Calculated properties

According to RPBE, HfN in Fm-3m (in tension along [100], other stresses relaxed) has a true tensile stress (at 1% tensile strain) of 4.98 GPa, a true tensile stress (at 2.5% tensile strain) of 11.2 GPa, a true tensile stress (at 5% tensile strain) of 19.0 GPa and a true tensile stress (at 7.5% tensile strain) of 24.1 GPa.

At the DFT-PBEsol level, SiC in F-43m (in tension along [100], other stresses relaxed) shows a true tensile stress (at 1% tensile strain) of 3.25 GPa, a true tensile stress (at 2.5% tensile strain) of 8.28 GPa, a true tensile stress (at 5% tensile strain) of 17.1 GPa, a true tensile stress (at 7.5% tensile strain) of 26.1 GPa, a true tensile stress (at 10% tensile strain) of 35.3 GPa and a true tensile stress (at 12.5% tensile strain) of 44.4 GPa.

According to DFT-PBEsol, an ordered alloy with Si substituting for 1 of 2 Ge atoms in Ge in Fd-3m (neutral GeSi supercell, space group F-43m, uniaxial tension along [111], all other stress components relaxed) has a true tensile stress (at 15% tensile strain) of 16.4 GPa, a true tensile stress (at 17.5% tensile strain) of 16.9 GPa, a true tensile stress (at 20% tensile strain) of 16.9 GPa and a true tensile stress (at 22.5% tensile strain) of 16.3 GPa.

According to RPBE, CoSi2 in Fm-3m (fluorite structure, [100] tension at a constant hydrostatic pressure of 8 GPa, other stress components relaxed, stress and strain relative to the hydrostatic state) has a true tensile stress (at 1% tensile strain) of 1.29 GPa, a true tensile stress (at 2.5% tensile strain) of 3.00 GPa, a true tensile stress (at 5% tensile strain) of 5.60 GPa, a true tensile stress (at 7.5% tensile strain) of 8.07 GPa, a true tensile stress (at 10% tensile strain) of 10.3 GPa and a true tensile stress (at 12.5% tensile strain) of 12.4 GPa.

According to DFT-r2SCAN, NiAl in Pm-3m (pulled along [100] under a steady isostatic pressure of 4 GPa, otherwise free to deform, stress and strain zeroed after pressurization) (remark: past the first instability in r2SCAN) has a true tensile stress (at 70% tensile strain) of 47.6 GPa.

According to RPBE, AuAl2 in Fm-3m (fluorite structure, uniaxial tension along [100], all other stress components relaxed) (remark: past the first instability in r2SCAN) has a true tensile stress (at 17.5% tensile strain) of 9.74 GPa, a true tensile stress (at 20% tensile strain) of 11.0 GPa, a true tensile stress (at 22.5% tensile strain) of 12.2 GPa, a true tensile stress (at 25% tensile strain) of 13.1 GPa, a true tensile stress (at 27.5% tensile strain) of 14.2 GPa and a true tensile stress (at 30% tensile strain) of 15.1 GPa.

At the DFT-PBEsol level, an ordered alloy with B on 1 of 8 Ga sites in GaAs in F-43m (neutral Ga7BAs8 cell of symmetry F-43m, in tension along [111], other stresses relaxed) shows a true tensile stress (at 1% tensile strain) of 1.38 GPa, a true tensile stress (at 2.5% tensile strain) of 3.35 GPa, a true tensile stress (at 5% tensile strain) of 6.39 GPa, a true tensile stress (at 7.5% tensile strain) of 8.94 GPa, a true tensile stress (at 8.8% tensile strain) of 9.88 GPa and a true tensile stress (at 10% tensile strain) of 10.5 GPa.

At the DFT-r2SCAN level, C in Fd-3m (in tension along [111], other stresses relaxed) shows a true tensile stress (at 13.8% tensile strain) of 86.3 GPa and a true tensile stress (at 15% tensile strain) of 75.3 GPa.

According to RPBE, Al in Fm-3m (under uniaxial tension along [111], all other stress components relaxed) (remark: past the first instability in r2SCAN) has a true tensile stress (at 32.5% tensile strain) of 10.2 GPa, a true tensile stress (at 35% tensile strain) of 10.1 GPa and a true tensile stress (at 37.5% tensile strain) of 9.91 GPa.

At the DFT-r2SCAN level, SiO2 in P3121 (α-quartz phase, strained along the (0001) normal, zero transverse strain) (remark: past the peak, where the crystal may have given way) shows a true tensile stress (at 43.5% tensile strain) of 60.0 GPa.

According to RPBE, an ordered alloy with Fe substituting for 1 of 8 Ga atoms in GaN in P63mc (B4 parent lattice, cell formula Ga7FeN8, cell symmetry P3m1, total charge 0, tensile axis [0001], uniaxial stress conditions) has a true tensile stress (at 13.1% tensile strain) of 26.0 GPa, a true tensile stress (at 13.8% tensile strain) of 25.9 GPa, a true tensile stress (at 14.4% tensile strain) of 25.4 GPa and a true tensile stress (at 15% tensile strain) of 24.4 GPa.

At the RPBE level, Rh in Fm-3m (pulled along [111] under a steady isostatic pressure of 8 GPa, otherwise free to deform, stress and strain zeroed after pressurization) (remark: past the first instability in r2SCAN) shows a true tensile stress (at 10% tensile strain) of 32.5 GPa, a true tensile stress (at 12.5% tensile strain) of 36.3 GPa, a true tensile stress (at 15% tensile strain) of 38.8 GPa, a true tensile stress (at 17.5% tensile strain) of 40.5 GPa, a true tensile stress (at 20% tensile strain) of 41.4 GPa and a true tensile stress (at 22.5% tensile strain) of 41.6 GPa.

According to DFT-PBEsol, an ordered alloy with Cd substituting for 1 of 8 Al atoms in AlN in P63mc (B4 parent lattice, cell formula Al7CdN8, cell symmetry P3m1, total charge 0, tensile axis [0001], uniaxial stress conditions) (remark: past the peak, where the crystal may have given way) has a true tensile stress (at 14.7% tensile strain) of 32.2 GPa.

According to DFT-r2SCAN, WSi2 in I4/mmm (C11b crystal, stretched in the [100] direction, cell otherwise free to relax) (remark: past the first instability in r2SCAN) has a true tensile stress (at 15% tensile strain) of 40.3 GPa, a true tensile stress (at 15.7% tensile strain) of 40.4 GPa, a true tensile stress (at 16.2% tensile strain) of 40.3 GPa, a true tensile stress (at 16.9% tensile strain) of 39.7 GPa and a true tensile stress (at 17.5% tensile strain) of 38.2 GPa.

According to DFT-r2SCAN, TiN in Fm-3m (in uniaxial strain normal to (111), lateral lattice held) (remark: past the first instability in r2SCAN) has a true tensile stress (at 33% tensile strain) of 97.0 GPa, a true tensile stress (at 36% tensile strain) of 100.1 GPa, a true tensile stress (at 39% tensile strain) of 102.3 GPa, a true tensile stress (at 42% tensile strain) of 103.6 GPa, a true tensile stress (at 45% tensile strain) of 104.1 GPa and a true tensile stress (at 48% tensile strain) of 103.6 GPa.

At the DFT-r2SCAN level, an ordered alloy with B substituting for 1 of 8 Si atoms in Si in Fd-3m (neutral Si7B supercell, space group P-43m, uniaxial tension along [111], all other stress components relaxed) shows a true tensile stress (at 15% tensile strain) of 21.8 GPa, a true tensile stress (at 17.5% tensile strain) of 23.3 GPa, a true tensile stress (at 18.2% tensile strain) of 23.3 GPa, a true tensile stress (at 18.8% tensile strain) of 23.4 GPa and a true tensile stress (at 19.4% tensile strain) of 23.0 GPa.

At the RPBE level, RuAl in Pm-3m (under uniaxial tension along [221], all other stress components relaxed) (remark: past the first instability in r2SCAN) shows a true tensile stress (at 15% tensile strain) of 22.3 GPa, a true tensile stress (at 17.5% tensile strain) of 22.8 GPa, a true tensile stress (at 20% tensile strain) of 22.6 GPa and a true tensile stress (at 22.5% tensile strain) of 22.3 GPa.

According to DFT-PBEsol, TiSi2 in Fddd (C54 crystal, b axis shortest and c longest, stretched parallel to [001], all but the axial stress relaxed) (remark: past the first instability in r2SCAN) has a true tensile stress (at 10% tensile strain) of 25.7 GPa, a true tensile stress (at 12.5% tensile strain) of 28.0 GPa, a true tensile stress (at 15% tensile strain) of 29.5 GPa, a true tensile stress (at 17.5% tensile strain) of 30.8 GPa, a true tensile stress (at 20% tensile strain) of 31.7 GPa and a true tensile stress (at 22.5% tensile strain) of 31.8 GPa.

At the RPBE level, Si3N4 in P63/m (β-Si3N4-type structure, in uniaxial strain normal to (11-20), lateral lattice held) shows a true tensile stress (at 1.2% tensile strain) of 4.68 GPa, a true tensile stress (at 3% tensile strain) of 11.5 GPa, a true tensile stress (at 6% tensile strain) of 22.0 GPa, a true tensile stress (at 9% tensile strain) of 31.3 GPa, a true tensile stress (at 12% tensile strain) of 39.2 GPa and a true tensile stress (at 15% tensile strain) of 45.3 GPa.

At the DFT-r2SCAN level, Ti in P63/mmc (in tension along [0001], other stresses relaxed) (remark: in r2SCAN the structure is unstable, or nearly so, even before it's strained; sensitive to the electronic smearing) shows a true tensile stress (at 45% tensile strain) of 25.5 GPa, a true tensile stress (at 47.5% tensile strain) of 25.2 GPa and a true tensile stress (at 50% tensile strain) of 24.9 GPa.

At the DFT-PBEsol level, Ir in Fm-3m (under a constant hydrostatic pressure of 8 GPa, in tension along [100], other stresses relaxed, stress and strain counted from the hydrostatic state) (remark: past the first instability in r2SCAN) shows a true tensile stress (at 27.5% tensile strain) of 59.0 GPa, a true tensile stress (at 30% tensile strain) of 58.6 GPa and a true tensile stress (at 32.5% tensile strain) of 57.6 GPa.

At the DFT-PBEsol level, CaF2 in Fm-3m (fluorite structure, uniaxial tension along [110], all other stress components relaxed) (remark: past the first instability in r2SCAN) shows a true tensile stress (at 12.5% tensile strain) of 9.07 GPa, a true tensile stress (at 15% tensile strain) of 10.0 GPa, a true tensile stress (at 17.5% tensile strain) of 10.8 GPa, a true tensile stress (at 20% tensile strain) of 11.2 GPa, a true tensile stress (at 22.5% tensile strain) of 11.5 GPa and a true tensile stress (at 25% tensile strain) of 11.6 GPa.

According to RPBE, Cu in Fm-3m (one-dimensional strain normal to (110), laterally clamped) (remark: past the first instability in r2SCAN) has a true tensile stress (at 19.5% tensile strain) of 15.7 GPa, a true tensile stress (at 20.2% tensile strain) of 15.9 GPa, a true tensile stress (at 21% tensile strain) of 16.0 GPa, a true tensile stress (at 21.8% tensile strain) of 16.1 GPa, a true tensile stress (at 22.5% tensile strain) of 16.3 GPa and a true tensile stress (at 23.2% tensile strain) of 16.4 GPa.

At the DFT-r2SCAN level, TaN in P-6m2 (WC-type structure, in tension along [10-10], other stresses relaxed) shows a true tensile stress (at 1% tensile strain) of 5.80 GPa, a true tensile stress (at 2.5% tensile strain) of 14.4 GPa, a true tensile stress (at 5% tensile strain) of 27.7 GPa, a true tensile stress (at 7.5% tensile strain) of 39.2 GPa, a true tensile stress (at 10% tensile strain) of 49.0 GPa and a true tensile stress (at 12.5% tensile strain) of 56.8 GPa.

At the DFT-r2SCAN level, CdTe in F-43m (under uniaxial tension along [100], all other stress components relaxed) shows a true tensile stress (at 30% tensile strain) of 10.7 GPa.

At the DFT-PBEsol level, Mo in Im-3m (in tension along [110], other stresses relaxed) (remark: past the first instability in r2SCAN) shows a true tensile stress (at 22.5% tensile strain) of 41.8 GPa, a true tensile stress (at 25% tensile strain) of 43.3 GPa, a true tensile stress (at 27.5% tensile strain) of 44.3 GPa, a true tensile stress (at 30% tensile strain) of 44.8 GPa, a true tensile stress (at 32.5% tensile strain) of 44.9 GPa and a true tensile stress (at 35% tensile strain) of 44.6 GPa.

According to DFT-PBEsol, MoSi2 in I4/mmm (C11b crystal, stretched in the [101] direction, cell otherwise free to relax) (remark: past the first instability in r2SCAN) has a true tensile stress (at 12.5% tensile strain) of 35.1 GPa, a true tensile stress (at 15% tensile strain) of 36.4 GPa, a true tensile stress (at 17.5% tensile strain) of 36.1 GPa and a true tensile stress (at 20% tensile strain) of 33.8 GPa.

At the DFT-r2SCAN level, Ru in P63/mmc (pulled along [0001] under a steady isostatic pressure of 8 GPa, otherwise free to deform, stress and strain zeroed after pressurization) (remark: past the first instability in r2SCAN) shows a true tensile stress (at 10% tensile strain) of 48.3 GPa, a true tensile stress (at 12.5% tensile strain) of 54.8 GPa, a true tensile stress (at 15% tensile strain) of 58.2 GPa, a true tensile stress (at 17.5% tensile strain) of 59.0 GPa, a true tensile stress (at 20% tensile strain) of 58.7 GPa and a true tensile stress (at 22.5% tensile strain) of 57.9 GPa.